First-principles data

| compound | symmetry | theory | result |
|---|---|---|---|
| Rb₂PO₃F | Pnma | r2SCAN + spin-orbit coupling | spin-splitting energy ΔE (VB) 0.00 meV; linear-in-k valence-band spin-splitting parameter 0.00 eV Å; conduction-electron spin splitting 0.00 meV; SOC-induced spin-splitting parameter α (conduction band) 0.00 eV Å |
| Al₅PdRhSr | Imm2 | r2SCAN meta-GGA | bulk modulus K 80 GPa |